{"compound": "Ta-V-Pd-Ni compound TaVPd4Ni2", "space_group": "C222", "method": "PET-OMat-S (machine-learned potential)", "bulk modulus [GPa]": 191}
{"compound": "potassium iridium sulfide (KIrS2)", "space_group": "P-3m1", "method": "HSE06 hybrid DFT", "bulk modulus [GPa]": 79}
{"compound": "calcium cobalt germanide (CaCoGe)", "space_group": "P4/nmm", "method": "HSE12s", "bulk modulus [GPa]": 60}
{"compound": "vanadium chromium boride (V2CrB6)", "space_group": "P6/mmm", "method": "MACE-MPA-0 (machine-learned potential)", "bulk modulus [GPa]": 313}
{"compound": "In3Al3P4As2", "space_group": "P3m1", "method": "PET-OMat-S (machine-learned potential)", "bulk modulus [GPa]": 64}
{"compound": "Cr5Ni3", "space_group": "Cmmm", "method": "r2SCAN meta-GGA", "bulk modulus [GPa]": 263}
{"compound": "silica (SiO2)", "space_group": "C2/m", "method": "r2SCAN meta-GGA", "bulk modulus [GPa]": 256, "experimental value": "SiO2 (amorphous): bulk modulus 38 GPa (293 K)"}
{"compound": "BaTeWO6", "space_group": "P3", "method": "PET-OMat-S (machine-learned potential)", "bulk modulus [GPa]": 51}
{"compound": "magnesium zinc oxide (Mg2Zn5O7)", "space_group": "Imm2", "system": "ordered, space group Imm2, 29% unlike pairs", "method": "MACE-MPA-0 (machine-learned potential)", "bulk modulus [GPa]": 126}
{"compound": "hafnium germanate (HfGeO4)", "space_group": "I-4m2", "system": "constrained to the TiGeO4 lattice", "method": "HSE06 hybrid DFT", "bulk modulus [GPa]": 308, "experimental value": "unstrained HfGeO4 (I41/a): bulk modulus 242 GPa"}
{"compound": "B6PAs3Sb2", "space_group": "P3m1", "method": "PET-OMat-S (machine-learned potential)", "bulk modulus [GPa]": 119}
{"compound": "Ca-Mn-Au compound CaMnAu2", "space_group": "Fm-3m", "method": "DFT (PBEsol)", "bulk modulus [GPa]": 84}
{"compound": "potassium erbium sulfide (KErS2)", "space_group": "P6_3/mmc", "method": "CHGNet 0.3.0 (machine-learned potential)", "bulk modulus [GPa]": 41}
{"compound": "TeAsBr", "space_group": "C2/m", "method": "HSE06+D3", "bulk modulus [GPa]": 19}
{"compound": "Hg2Cd2S2TeSe", "space_group": "P4/mmm", "method": "PET-MAD-S 1.6 (machine-learned potential)", "bulk modulus [GPa]": 62}
{"compound": "Fe-Sn compound FeSn4", "space_group": "P4/mcc", "method": "HSE06 hybrid DFT", "bulk modulus [GPa]": 68}